DFT results

r2SCAN+rVV10 gives the band of the Si-O stretch of O bonded to Hf and Si (mixed with the Hf-O stretch of O bonded to Hf and Si; motion of the slab's own bonds; one mode per cell) at the reacting site after the step O-HfCl3* + H2S → O-HfCl2(SH)* + HCl (earlier: HfCl4 binds at O-H and loses Cl as HCl) on OH-terminated α-cristobalite SiO2(101) with 4.9 single Si-OH groups per nm² (lateral cell size 1.6 nm²) (remark: such values missed their lab check in r2SCAN+rVV10; the product may have lower forms) a harmonic wavenumber of 1030 cm-1 and a harmonic wavenumber with D in place of H of 1032 cm-1.
hybrid DFT (HSE06) predicts that V_O near the a-ZrO2/a-SiO2 interface (z = 3.1 Å into a-SiO2 (z = 0 at interface 1), bonding neighbors: 2 Si, EF = 0 at the a-ZrO2 VBM, O2 molecules as chemical potential reference) (remark: one site in one model; not checked against measurements) has a formation energy (charge +2) of 0.31 eV, a formation energy (charge +1) of 3.62 eV and a formation energy (charge 0) of 6.02 eV.
PBE0-D3(BJ)/SMD//B3LYP-D4 gives the aqueous cleavage of the Si-O bond of Si(CH2Cl)(OH)2-OSiH3 (a cluster model of a low-k film or a silane's monolayer) by F⁻ (extra explicit waters: 3, etchant: 1 M, mechanism: associative) (remark: this method missed its lab check) a Gibbs energy of the reactant complex relative to the separated reactants (25 °C) of 9.3 kJ/mol, a Gibbs energy of the first transition state relative to the separated reactants (Si-F forms, 25 °C) of 46.4 kJ/mol, a Gibbs energy of the intermediate relative to the separated reactants (adduct, 25 °C) of 36.6 kJ/mol, a Gibbs energy of the second transition state relative to the separated reactants (Si-O breaks, 25 °C) of 63.8 kJ/mol and a Gibbs energy of the product complex relative to the separated reactants (25 °C) of 30.2 kJ/mol.
HSE06 ΔSCF on r2SCAN+rVV10 geometries gives a C atom (bonded to 3 H and N; one of 2 alike) of intact adsorbed SiMe3(NMe2) on amorphous HfO2 surface with OH at an areal density of 6.7 nm⁻² (coverage = 0.84/nm2) (remark: not checked against measurements; one small patch, and a learned potential made the glass) a core-level C 1s binding-energy shift (relative to C bonded to 3 H and N in gaseous SiMe3(NMe2)) of -1.07 eV.
hybrid DFT (HSE06) predicts that substrate-free 1L 2H-MoTe2 with one O adatom (remark: a charge is only barely stable) has a most stable charge with Fermi level in mid gap of 0.00 e, a highest stable charge of 0.00 e and a lowest stable charge of -1 e.
r2SCAN on HSE06 geometries predicts that the V_Hf defect in HfSiO4 [I4_1/amd] (charge +2, spin 1, about C2 symmetry, nucleus: Hf with 8 O at 2.04 to 2.39 Å, 2.34 Å from the atom with the most spin, mean of 2 alike) (remark: the state is in doubt; the isotropic part lacks core polarization) has an isotropic ¹⁷⁷Hf hyperfine coupling a of -6.26 MHz and an axial ¹⁷⁷Hf hyperfine coupling b (A∥ = a + 2b) of -0.29 MHz.
hybrid DFT (HSE06) gives the Mg_Ga–H_i center in beta-Ga2O3 [C2/m] (charge +1, spin 1/2, on the Ga site with 6 O at a mean 2.00 Å, about C1 symmetry, nucleus: Ga with 4 O at 1.80 to 1.92 Å, 1.92 Å from the atom with the most spin) (remark: the isotropic part lacks core polarization) an isotropic ⁶⁹Ga hyperfine coupling a of -76.2 MHz and an axial ⁶⁹Ga hyperfine coupling b (A∥ = a + 2b) of 2.18 MHz.
harmonic transition-state theory on rev-vdW-DF2 gives the conversion of adsorbed Mo(NH3)F6 to adsorbed Mo(NH2)(HF)F5 on Mo/N-terminated β-Mo2N(001) (remark: this method missed its lab check on barriers; the program warned about an electronic state; only an estimate, as no saddle converged) a log10 of the forward rate constant in s⁻¹ (200 °C) of -3.5, a log10 of the forward rate constant in s⁻¹ (300 °C) of -0.5, a log10 of the forward rate constant in s⁻¹ (400 °C) of 1.6 and a log10 of the backward rate constant in s⁻¹ (300 °C) of 6.3.
B2GP-PLYP-D3(BJ)//ωB97X-D3(BJ) predicts that the formation of the ReOF2⁺/F⁻ ion pair in electron collisions with free ReOF3 molecules (remark: not checked against measurements; a ground state's spin is unsure) has a thermochemical threshold energy at 0 K of 10.40 eV.
scalar-relativistic PBE0 gives a free pair of neutral cobalt and cadmium atoms (lowest-energy state found, zero impact parameter, as a function of c.m. collision energy) (remark: not checked against measurements) a distance of closest approach (at 1 eV) of 2.064 Å, a distance of closest approach (at 3 eV) of 1.881 Å, a distance of closest approach (at 10 eV) of 1.628 Å, a distance of closest approach (at 30 eV) of 1.373 Å, a distance of closest approach (at 100 eV) of 1.087 Å and a distance of closest approach (at 300 eV) of 0.836 Å.
detailed balance with unit sticking on rev-vdW-DF2 gives SiHCl3(ads) on the mixed Si–Ti termination of C54-TiSi2(131) (unit cell edges a < b < c) (remark: this method missed its lab check on binding energies) a log10 of the desorption rate constant in s⁻¹ (200 °C) of 6.6, a log10 of the desorption rate constant in s⁻¹ (300 °C) of 8.2 and a log10 of the desorption rate constant in s⁻¹ (400 °C) of 9.3.
DFT (r2SCAN) gives interstitial O in amorphous In-Ga-Zn oxide (In:Ga:Zn = 10:1:1) (at a site where it rests at charge 0 as a peroxide ion, with O bonded to In at 2.18 Å, In at 2.26 Å, and O bonded to In at 2.16 Å, In at 2.22 Å, Fermi level at the conduction band minimum, against ½O2) (remark: a learned potential made the glass; not checked against measurements, and a related check on crystals missed; one site in one model) a formation energy (charge 0) of 0.92 eV and a formation energy (charge -2) of 0.06 eV.
optB88-vdW//rev-vdW-DF2 predicts that SiCl2 on Si-terminated NiSi2(111) (remark: the same calculation in rev-vdW-DF2 missed its lab check) has an adsorption energy (negative if bound) of -1.78 eV and a formation energy (against HCl(g), SiH4(g) and H2(g)) of -2.03 eV.
r2SCAN+rVV10 predicts that Cu_Se in free-standing monolayer 2H-WSe2 (remark: not checked against measurements) has a formation energy when neutral (from fcc Cu and solid Se) of 3.78 eV.
transition-state theory on ωB97M-V//r2SCAN+rVV10 gives tetrakis(dimethylamido)hafnium adsorbed on a full inhibitor layer of methanesulfonic acid (bound by MeSO3H + NH2* → CH3SO3* + NH3; 3.4 per nm²), less one molecule per cell, on amorphous Si3N4, surface groups: 4.3 NH2/nm² + 4.3 NH/nm² (lateral cell area: 1.16 nm²) (remark: not checked against measurements; one patch of a glass that a learned potential made; the slab has a lower form; with estimated vibrations) a log10 of the rate constant of molecular desorption in s⁻¹ (150 °C) of 12.1.
ωB97M-V/SMD//B3LYP-D4 predicts that the second transition state in the aqueous cleavage of the Si-Ge bond of Si(OSiH3)(GeH3)2-GeH3 (a cluster model of SiGe under its native oxide) by water (3 further explicit waters, in pure water, direct path with no adduct; at this point: 2 H transfers) has an intrinsic atomic orbital charge on the central Si of 1.11 e and an intrinsic atomic orbital charge on the leaving Ge of -0.12 e.
rev-vdW-DF2 gives the band of the bend of SiH bonded to three Si (2 modes per cell) at the reacting site before the step H* + Cl* → HCl(g) (at neighbouring atoms of two dimers in one row (Si-H and Ge-Cl)) on (2×1)-reconstructed Si(001) with all other surface sites left bare (lateral cell size 2.4 nm²) a harmonic wavenumber (intensity-weighted mean) of 573 cm-1.
r2SCAN-D4//ωB97X-D3(BJ) predicts that the Co(CO) + I⁺ + 2e⁻ channel in the electron ionization of gas-phase CoI(CO) (remark: not checked against measurements; includes a large, rough spin-orbit shift) has a thermochemical threshold energy at 0 K of 13.85 eV.
hybrid DFT (HSE06) gives the N_O–V_O center in ordered Hf0.5Zr0.5O2 [Pc] (polar orthorhombic phase, Hf and Zr in alternate (001) planes, charge 0, spin 1/2, on the O site with 1 Hf and 2 Zr at a mean 2.11 Å and the O site with 2 Hf and 2 Zr at a mean 2.19 Å, about C1 symmetry, nucleus: N with 2 Zr at 2.07 to 2.23 Å and 2 Hf at 2.13 to 2.15 Å, part of the defect, 4.47 Å from the atom with the most spin) a principal ¹⁴N hyperfine value (smallest in size) of 1.35 MHz, a principal ¹⁴N hyperfine value (middle in size) of 1.47 MHz, a principal ¹⁴N hyperfine value (largest in size) of 6.79 MHz and a core-polarization part of the isotropic ¹⁴N hyperfine coupling of -1.35 MHz.
one-shot HSE06 on r2SCAN+rVV10 orbitals and geometries predicts that a slab model of the orthorhombic Pca21 ZrO2 (010) surface (free-standing, 6 cation layers) (P ∥ c, 2 HF(ads) per face, 27 Å² cell) (remark: not checked against measurements; sensitive to the arrangement of H; the k-mesh can miss a band edge) has an ionisation energy (face with the higher vacuum level) of 8.07 eV, an ionisation energy (face with the lower vacuum level) of 7.92 eV, an electron affinity (face with the higher vacuum level) of 2.27 eV, an electron affinity (face with the lower vacuum level) of 2.13 eV and a computed band gap (counting any surface states) of 5.8 eV.
HSE06 ΔSCF on r2SCAN+rVV10 geometries gives a Hf atom (bonded to 4 Br, and to 3 O of the surface) of intact adsorbed HfBr4 on 4H-SiC(0001) surface whose top silicon atoms each carry one chemisorbed OH (coverage = 1.02/nm2) (remark: not checked against measurements; an idealized termination; less sure for a transition metal in a compound) a core-level Hf 4f7/2 binding-energy shift (relative to Hf bonded to 4 Br in gaseous HfBr4) of -2.06 eV.
ωB97M(2) with measured sublimation enthalpies and rev-vdW-DF2's formation energy of the solid predicts that the reaction Ru(acac)3(g) + Al(CH3)3(g) → RuAl(s) + Hacac(g) + 3/2 CH3CCC(CH3)O(g) + CH3CHO(g) + 3/2 CO(g) + 1/2 H2(g) + 2 CH4(g) (Hacac: acetylacetone (enol), acac: acetylacetonate) (remark: the same calculation in ωB97M-V missed its lab check) has a reaction enthalpy at 298 K of 2.09 eV.
DFT (r2SCAN) predicts that an unsupported (111) film with a thickness of 0.66 nm, made of Rh [Fm-3m] (3 atomic planes, ordered array of 8 H adatoms per nm² on the upper surface, at 300 K, current flow in the [10-1] direction) (remark: not checked against measurements; magnetic here, unlike the bulk, perhaps spuriously; functionals differ widely on its moments) has a ballistic conductance per width of 13.8 G₀/nm, a ballistic conductance per cross-sectional area of 1.62 ×10¹⁵ S/m², a ratio to the bulk's ballistic conductance per area of 0.700, a ratio to the bulk's conductivity (at the same constant relaxation time) of 0.500, a share of the ballistic conductance in the majority spin channel of 44 % and a ratio to the clean film's ballistic conductance (along the same crystal direction) of 0.779.
ωB97M-V//ωB97X-D3(BJ) predicts that the reactant complex of the gas-phase ligand exchange Si(CH3)3(N(CH3)2) + SiH2Cl2 → SiCl(CH3)3 + SiH2ClN(CH3)2 (spin multiplicity 1) (remark: not checked against measurements) has an enthalpy at 298 K relative to the separated reactants of -23.2 kJ/mol.